Simulation summary

Formula  System  Functional  Remark  Result
CO adsorbed on a clean amorphous InGaZnO4 surface  non-dissociative adsorption, θ = 0.86 nm⁻²  r2SCAN+rVV10  one small patch, and a learned potential made the glass; a bond of the surface opens  shortest C-Ga bond length between adsorbate and surface 2.03 Å; shortest C-O bond length between adsorbate and surface 1.34 Å; largest change in C-O bond length on adsorption 0.071 Å
the gas-phase dissociation SiMe3(nPr) → SiMe2(nPr) + CH3  -  r2SCAN-D4//ωB97X-D3(BJ)  not checked against measurements  bond dissociation energy (BDE) at 0 K 3.63 eV